| formula | system | method | remark | ω$_{harm}$ [cm^-1] | harmonic frequency with H replaced by D [cm^-1] |
|---|---|---|---|---|---|
| Q³ α-cristobalite SiO$_{2}$(101) surface (4.9 SiOH nm⁻²) | band of the skeletal bend at B bonded to two Cl and O (one mode per cell) at the reacting site after the step O-H* + BCl3 → O-BCl2* + HCl, in-plane cell area of 1.6 nm² | r2SCAN+rVV10 | such values missed their lab check in r2SCAN+rVV10; the product may have lower forms; less sure, as it couples to atoms that were held | 500 | 499 |